Simulation summary

Task: estimate the ωB97M-V//ωB97X-D3(BJ) result for anion dissociation (ZrFCl2⁻ → ZrFCl + Cl⁻, gas phase) (remark: not checked against measurements; a ground state's spin is unsure).
Answer: D(0 K) 3.07 eV

Q: What does ωB97X-D3(BJ) give for an intermediate of the gas-phase insertion Ti(N(CH3)2)2Cl2 + SiH2 → Ti(N(CH3)2)2(SiH2Cl)Cl (singlet, with both the old and the new bonds, off the path)?
A: The relative entropy at 298 K and 1 bar (vs. separated reactants) is -168.6 J/(mol K), the additional inter-reactant Ti–H bond distance is 2.16 Å and the net Hirshfeld charge on the first reactant moiety is 0.07 e.

Q: What does rev-vdW-DF2 give for the decomposition of surface-bound CH3C(CH)CH3 to surface-bound CH3C(C)CH3 and hydrogen adatom on Ru(10-15)?
A: The breaking C-H bond distance at the TS is 1.52 Å, the ν_imag of the transition state (magnitude, slab frozen) is 750 1/cm, the net Bader charge of the adsorbate at the transition state is -0.50 e and the zero-point energy contribution to the forward activation barrier is -0.11 eV.

Q: What does r²SCAN on r²SCAN+rVV10 geometries give for a vacuum-separated Hf0.5Zr0.5O2 (110) slab containing 2 cation planes and constructed from the tetragonal structure (space group P42/nmc) (indices w.r.t. 3.6×3.6×5.2 Å cell, alt. Hf/Zr planes, clean, symmetry locked) (remark: not checked against measurements)?
A: The E(parent bulk) − E(monoclinic P21/c bulk) is 114.1 meV per cation.

Task: estimate the PBE0-D3(BJ)//ωB97X-D3(BJ) result for the gas-phase reaction MoO2Br2 + Si(OH)3(Si(OH)3) → Mo(OSi(OH)3)2Br2 (second reactant: a molecular model of an oxygen vacancy, which is an Si-Si bond; surface modeled: silica) (remark: not checked against measurements; the new group bends back onto the metal, which a surface may not allow).
Answer: enthalpy change of the reaction at 298 K -294.8 kJ mol⁻¹

Task: estimate the ωB97M-V//r²SCAN+rVV10 result for the reaction [C4H9S]* + HfCp(NMe2)3 → NMe2* + [C4H9S]Hf(C5H5)(NMe2)2 (HfCp(NMe2)3 = (cyclopentadienyl)tris(dimethylamido)hafnium) at a full inhibitor layer of butanethiol (bound by BuSH + OH* → C4H9S* + H2O; 3.3 per nm²), less one molecule per cell, on OH-terminated amorphous HfO2 (6.7 OH nm⁻²) (1.19 nm² supercell) (remark: not checked against measurements; in the adsorbed product the ligand only bridges to the surface; one patch of a glass that a learned potential made).
Answer: final-state energy with products adsorbed, relative to reactants at infinite separation -0.55 eV

Q: What does RPBE ΔSCF on r²SCAN+rVV10 geometries give for an F atom (bonded to Ti of the surface; one of 2 alike) of reacted F2 (split into 2 × F (on Ti)) on O-terminated TiN(111) (1 ML of O on the sites of the next N layer, with H on one third of the O atoms) (surface coverage 1.08 nm⁻²) (remark: its lab check passed, but had no case like this; an idealized termination; other products may be lower)?
A: The BE(F 1s) relative to the Fermi edge with single-line experimental calibration is 684.66 eV.

Q: What does DFT (LDA) give for a perovskite BaTiO3 supercell of 8 formula units with 2 Ti replaced by Y and 1 O removed (most stable configuration found, fully relaxed, P1 symmetry, pseudocubic a ≤ b ≤ c, clamped single-domain values at 0 K) (remark: the same calculation in r2SCAN+rVV10 missed its lab check)?
A: The mean static dielectric constant ε_0 is 28.7, the static dielectric constant ε_0 in the a direction is 28.7, the ε_b(0) is 28.5 and the static k value in the c direction is 28.8.

Q: What does r²SCAN-D4//ωB97X-D3(BJ) give for the gas-phase dissociative electron attachment e⁻ + SOCl → SCl + O⁻ (remark: not checked against measurements)?
A: The 0 K thermochemical limit for the reaction is 3.54 eV.

Q: What does CCSD(T)//ωB97X-D3(BJ) give for the gas-phase dissociative ionization e⁻ + SnMeBr2 → SnMeBr + Br⁺ + 2 e⁻ (remark: not checked against measurements)?
A: The 0 K thermochemical limit for the reaction is 13.60 eV.

Q: What does BEEF-vdW on rev-vdW-DF2 geometries give for an ordered monolayer of the thiol C11H22S (R-SH → RS* + H*, R = undec-10-enyl, H* on a surface anion) on clean Cu2O(111) surface (surface density 3.23 molecules per nm², 1 in each cell) (remark: this kind of calculation missed its lab check; such changes were mostly too negative; a non-stoichiometric surface may be more stable; includes a rearrangement of the surface)?
A: The work function shift relative to the uncoated surface, from the vacuum potential step in the absence of band bending is -1.06 eV.

Task: estimate the PBE0-D3(BJ)/SMD//B3LYP-D4 result for the aqueous oxidation of the Si-Si bond of SiH3-SiH3 (a cluster model of silicon) by H2O2 with HCl (3 further explicit waters, etchant at 1 mol/L, its parts already together, one-step oxidation) (remark: this method missed its lab check).
Answer: ΔG‡ at 25 °C (maximum rise in G from the reactants or any prior minimum) 124.0 kJ mol⁻¹ and lg(k/s⁻¹) per bond from Eyring theory at 25 °C and c(preassociated etchant) = 1 mol/L -8.9